## BaYbIr₂N₂ [P4̄m2]
r2SCAN meta-GGA results
volume: 18.2 Å³/atom

## YCuS₂ [P2/m]
r2SCAN meta-GGA results
distance to the next valence band: 0.00 eV

## Mn₂Rh₄Ir₃ [C2/m]
r2SCAN meta-GGA results
sizes of spin moments (with spin-orbit coupling, Mn): 3.63 μB

## iridium(III) sulfide (Ir₂S₃) [R3̄c]
r2SCAN meta-GGA results
mean Bader basin volume (Ir): 15.8 Å³
mean Bader basin volume (S): 16.8 Å³

## Fr2PtI6 [Fm-3m]
r²SCAN+rVV10 results
formation energy: -0.95 eV/atom

## Y₄HfRh₅ [P4/mmm]
r2SCAN meta-GGA results
elastic constant (C11): 175 GPa
elastic constant (C12): 98.9 GPa
elastic constant (C13): 111 GPa
elastic constant (C33): 161 GPa
elastic constant (C44): 41.3 GPa
elastic constant (C66): 40.0 GPa

## Pt₃Ge₂ [Cmcm]
r2SCAN meta-GGA results
shear modulus: 53.4 GPa
Young's modulus: 146 GPa
Poisson ratio: 0.37
density: 15 g/cm³
hydrostatic bulk modulus: 180 GPa
universal anisotropy index: 0.47

## Pt2SbTe [R3m]
r²SCAN+rVV10 results
interband ε2 (3 eV): 12
interband ε2 (5 eV): 6.0

## BaSnBi [Cmcm], 119Sn Mössbauer spectrum
r²SCAN+rVV10 results
isomer shift against CaSnO3 or SnO2 (Sn): 2.74 mm/s
quadrupole splitting (Sn): 1.75 mm/s
field gradient Vzz (Sn): -21.0 ×10²¹ V/m²
field gradient's asymmetry (Sn): 0.18

## NaCoPu₂O₈ [Cmmm]
r2SCAN meta-GGA results
volume: 12.6 Å³/atom

## CaMgAg₂Ga₂ [P3̄m1]
r2SCAN meta-GGA results
bulk modulus: 60 GPa

## Zr₃C₂Sb [P6₃/mmc], recoil-free γ-ray resonance absorption by antimony-121
r2SCAN meta-GGA results
isomer shift against InSb (Sb): 0.11 mm/s
quadrupole coupling (Sb): 10.07 mm/s
field gradient Vzz (Sb): -23.0 ×10²¹ V/m²
field gradient's asymmetry (Sb): 0.00

## Ti₂Ni₃PdAl₂ [P4̄m2]
r2SCAN meta-GGA results
mean Bader charge (Ti): 1.44 e
mean Bader charge (Ni): -1.36 e
mean Bader charge (Pd): -1.84 e
mean Bader charge (Al): 1.52 e

## DyRh₅Si₃ [P6₃/m]
r2SCAN meta-GGA results
formation energy: -1.04 eV/atom

## Ba₈PdAg₂ [C2/m]
r2SCAN meta-GGA results
elastic constant (C44): 3.6 GPa
elastic constant (C55): 7.1 GPa
elastic constant (C66): 6.8 GPa
elastic constant (C15): -1.9 GPa
elastic constant (C25): -0.4 GPa
elastic constant (C35): 0.9 GPa

## LiLuSe₂ [R3̄m]
r2SCAN meta-GGA results
calculated least direct gap: 3.37 eV

## Na₃AsSe₄ [I4̄3m]
r²SCAN+rVV10 results
volume: 24.3 Å³/atom

## lanthanum tantalate (LaTaO₄) [P2₁/c]
r2SCAN meta-GGA results
electrons per atom (filled shells, O 2p): 4.8
band centre from the valence band top (filled shells, O 2p): -1.99 eV

## RbCuZrTe₃ [P2₁/m]
r²SCAN+rVV10 results
nearest neighbours (Cu–Te): 2.61 Å
nearest neighbours (Zr–Te): 2.81 Å
nearest neighbours (Rb–Te): 3.58 Å

## La8RuIn2 [C2/m], 99Ru Mössbauer spectrum
r2SCAN meta-GGA results
isomer shift against Ru metal (Ru): 0.12 mm/s
quadrupole coupling (Ru): 0.93 mm/s
field gradient Vzz (Ru): 12.0 ×10²¹ V/m²
field gradient's asymmetry (Ru): 0.71

## Pt₁₃B₂ [P1̄]
r2SCAN meta-GGA results
electrons per atom (filled shells, Pt 5d): 8.9
band centre from the Fermi level (filled shells, Pt 5d): -3.40 eV
electrons per atom (filled shells, B 2p): 2.4
band centre from the Fermi level (filled shells, B 2p): -5.83 eV

## CaPtZn2Si [Imm2]
r2SCAN meta-GGA results
mean Bader charge (Ca): 1.42 e
mean Bader charge (Pt): -1.50 e
mean Bader charge (Zn): 0.00 e
mean Bader charge (Si): 0.09 e

## AuAlBr₅ [C2/c]
r²SCAN+rVV10 results
states at Fermi level with spin-orbit coupling: 0.06 per eV per atom

## zeolite SSZ-24 (SiO2) [P6/mcc]
r2SCAN meta-GGA results
electrons per atom (filled shells, Si 3p): 0.9
band centre from the valence band top (filled shells, Si 3p): -4.72 eV
electrons per atom (filled shells, O 2p): 5.2
band centre from the valence band top (filled shells, O 2p): -2.84 eV